{"compound": "Cu2 Ge2 Nd1", "space_group": "I4/mmm", "method": "r2SCAN meta-GGA", "mean Bader effective charge QB of Nd [e]": 1.54, "mean Bader effective charge QB of Cu [e]": -0.16, "mean Bader effective charge QB of Ge [e]": -0.61}
{"compound": "RbTlMgCl4", "space_group": "P21/m", "method": "r²SCAN+rVV10", "mean Bader effective charge QB of Rb [e]": 0.88, "mean Bader effective charge QB of Tl [e]": 0.75, "mean Bader effective charge QB of Mg [e]": 1.71, "mean Bader effective charge QB of Cl [e]": -0.83}
{"compound": "K3NaIn2Br6", "space_group": "C2/m", "method": "r²SCAN+rVV10", "mean Bader effective charge QB of K [e]": 0.84, "mean Bader effective charge QB of Na [e]": 0.89, "mean Bader effective charge QB of In [e]": 0.71, "mean Bader effective charge QB of Br [e]": -0.80}
{"compound": "Rb4KHg3F12", "space_group": "Im-3m", "method": "r2SCAN meta-GGA", "mean Bader effective charge QB of Rb [e]": 0.92, "mean Bader effective charge QB of K [e]": 0.88, "mean Bader effective charge QB of Hg [e]": 1.40, "mean Bader effective charge QB of F [e]": -0.73}
{"compound": "Au1 Cu5 Zn6", "space_group": "Cmmm", "method": "r2SCAN meta-GGA", "mean Bader effective charge QB of Cu [e]": -0.12, "mean Bader effective charge QB of Au [e]": -0.82, "mean Bader effective charge QB of Zn [e]": 0.24}
{"compound": "Ca2Pd4Ge3Si", "space_group": "P-4m2", "method": "r2SCAN meta-GGA", "mean Bader effective charge QB of Ca [e]": 1.44, "mean Bader effective charge QB of Pd [e]": -0.79, "mean Bader effective charge QB of Ge [e]": 0.01, "mean Bader effective charge QB of Si [e]": 0.28}
{"compound": "Ag2SnAsS4", "space_group": "P1", "method": "r2SCAN meta-GGA", "mean Bader effective charge QB of Ag [e]": 0.48, "mean Bader effective charge QB of Sn [e]": 1.21, "mean Bader effective charge QB of As [e]": 0.86, "mean Bader effective charge QB of S [e]": -0.76}
{"compound": "Os4 Zr11", "space_group": "Fm-3m", "method": "r2SCAN meta-GGA", "mean Bader effective charge QB of Zr [e]": 1.10, "mean Bader effective charge QB of Os [e]": -3.01}